crystal	symmetry	case	method	remark	result
TiCo	Pnma	(100) surface, 10.4 Å film	optB88-vdW	doubtful: it includes the strain energy of another functional's geometry	γ_surf 2.53 J m⁻²
CuPd₃	-	film with its surfaces parallel to the (0001) planes, ~9 Å thick, outermost Cu replaced by Zn	GGA-PBEsol	-	mean nearest-neighbour (NN) spacing 2.668 angstrom; height difference Δz between the highest and lowest atoms 6.690 angstrom; substituent–host NN distance in the slab 2.679 angstrom
Ga₂Ru₈Ta₅Zr	P2/m, no. 10	-	r²SCAN	-	mean nearest-neighbour (NN) distance of zirconium for a coordination number of 8 2.743 angstrom; mean nearest-neighbour (NN) distance of tantalum for a coordination number of 8 2.710 angstrom
2H-AlAgO₂	-	point defect Cr_Ag, 1 out of 8	r²SCAN	doubtful	maximum local spin moment 3.476 Bohr magnetons
Al₈CuPtRh₂	C222, no. 21	point defect Pd_Cu, 1 out of 4	BEEF-vdW	-	average DOS within approximately ±0.4 eV of the Fermi level 0.404 states/eV per atom
Hf2Ge	I4/mcm	-	HSEsol	-	average DOS within approximately ±0.4 eV of the Fermi level 0.278 states/eV per atom
USb₂O₆	C2/m, no. 12	two-dimensional structure, number of layers: 1	HSE06+D3(BJ)	-	electron affinity (EA) 3.20 eV
Ga₂SSeTe	Cm, no. 8	-	GGA-PBEsol	-	cell volume per atom 25.7 Å^3/atom
Ba2Ir3O8	C2/m	-	r²SCAN	-	lattice parameter a 11.93 angstrom; b lattice parameter 6.448 angstrom; unit cell dimension c 5.445 angstrom; density ρ 8.286 g/cm3; mean nearest-neighbour (NN) spacing 2.087 angstrom; conventional unit cell angle β 110.4 degrees
SnPb₂MgS₄	P1̄, no. 2	neutral point defect Mgᵢ, supercell size: 32 atoms, reference: pure elements	LAK	doubtful: it includes the strain energy of another functional's geometry	ΔEf 1.50 eV
BiSb₃Te₆	-	film with its surfaces parallel to the (010) planes, film thickness ~8 Å, plane indexed on the ordered lattice, Se replacing the outermost Te atoms	r²SCAN	-	electron affinity (EA) 4.30 eV
HfCr₂CaO₆	R3, no. 146	-	WC	-	calculated widest DOS gap near the Fermi level EF 1.482 eV; calculated highest occupied to lowest unoccupied eigenvalue gap 1.482 eV
PdNi3Ga3Al	R3	neutral C interstitial, 32-atom cell	MS1	-	average DOS within approximately ±0.4 eV of the Fermi level 0.248 states/eV per atom
4H-NbSe₂	P6̄m2, no. 187	point defect Zn_Nb (site 1 of 3), Zn doping level: 6.25%	rVV10	doubtful: the cells may differ in a second way, such as a distortion that only some of them made, so their differences needn't come from the stated change	average DOS within approximately ±0.4 eV of the Fermi level 0.714 states/eV per atom
Ga₂MnV₃C₂	P3m1, no. 156	point defect Cr_Mn, 1 out of 4	SevenNet-0 (machine-learned potential)	-	energy of substitution -0.64 eV
La₃N₂S	P3̄m1, no. 164	neutral point defect V_S, simulation box of 24 atoms	r²SCAN	-	average outward movement of the atoms coordinating the defect site -0.002 angstrom; maximum atomic displacement in the host lattice 0.080 angstrom